Y3BC3 in Cmcm, orthorhombic by DFT-r2SCAN → resistivity times mean free path along worst axis 84.6 ×10⁻¹⁶ Ω m²
CaAg3Ga2 in P6/mmm, hexagonal by DFT-r2SCAN → electrons per atom (filled shells, Ag 4d) 9.8, band centre from the Fermi level (filled shells, Ag 4d) -5.33 eV, electrons per atom (filled shells, Ga 4s) 1.4, band centre from the Fermi level (filled shells, Ga 4s) -6.58 eV, electrons per atom (filled shells, Ga 4p) 2.7, band centre from the Fermi level (filled shells, Ga 4p) -3.07 eV
NiPd2Pt in P4mm by DFT-r2SCAN → volume 14 Å³ per atom
Sr3IrGa3 in C2/m, monoclinic by DFT-r2SCAN → mean Bader basin volume (Sr) 21.8 Å³, mean Bader basin volume (Ir) 31.1 Å³, mean Bader basin volume (Ga) 31.1 Å³
AgCoF5 in C2/m, monoclinic by r²SCAN+U → mean Bader charge (Ag) 1.33 e, mean Bader charge (Co) 2.02 e, mean Bader charge (F) -0.67 e
CsCl-type ErCd by DFT-r2SCAN → elastic constant (C11) 87.4 GPa, elastic constant (C12) 54.7 GPa, elastic constant (C44) 49.9 GPa
SrSnGe in P63/mmc, hexagonal by DFT-r2SCAN → states at the Fermi level per eV per atom of its element (Sr 4d) 0.079, states at the Fermi level per eV per atom of its element (Sn 5s) 0.033, states at the Fermi level per eV per atom of its element (Sn 5p) 0.079, states at the Fermi level per eV per atom of its element (Ge 4s) 0.036, states at the Fermi level per eV per atom of its element (Ge 4p) 0.093
IrSeBr in P3m1, trigonal by r²SCAN+rVV10 shifted to the HSE06 gap → computed onset above band gap 0.12 eV, onset of direct absorption at 10 per μm 2.48 eV, direct absorption at 589 nm 0.00 per μm, efficiency of an ideal solar cell 0.5 μm thick by direct absorption 15.0 %